First-principles data

Within r²SCAN, an Ag-for-Ge substitution (Ag_Ge) in GeSi3 [P-4m2] (alloy with an ordered atomic arrangement) (remark: this charge state isn't settled) is found to have a distance from the Ag atom to its nearest neighbour, Si (charge +1) of 2.46 Å, a displacement of the Ag atom from the lattice site (charge +1) of 0.04 Å, a distance from the Ag atom to its nearest neighbour, Si (charge -1) of 2.40 Å and a displacement of the Ag atom from the lattice site (charge -1) of 0.06 Å.